Calculated properties

Task: estimate the LC-ωPBE result for a threefold-coordinated Ge atom with one dangling bond and three Ge neighbours, near the interface between Al$_2$O$_3$ and Ge(001) (0.6 Å into the Ge from interface 2, the lower (001) face of Ge against Al2O3, total charge 0, reaction: Ge• + H2O → Ge-OH + H) (remark: one path at one site in one model; the bonds that change differ from those named; the released atom ends up bonded, not free; not checked against measurements).
Answer: barrier for the forward reaction 0.20 eV

Task: estimate the RPBE result for an O vacancy near the interface of orthorhombic Hf0.5Zr0.5O2(100) on amorphous SiO2 (0.7 Å into the orthorhombic Hf0.5Zr0.5O2 from interface 1, total charge 0, reaction: the O vacancy + H2 → 2 H on its cations) (remark: one path at one site in one model; the start was held apart, and is no minimum; the H2 is bound to the site; a doubtful saddle; no saddle lies above both ends; more than one step, with one saddle converged; not checked against measurements).
Answer: barrier for the forward reaction 0.00 eV